We ran PBEsol on RbKNaBi in No. 216 and found that its bulk modulus is 15 GPa. When Mg2AuN in No. 160 is calculated with PBEsol, the bulk modulus is 97 GPa.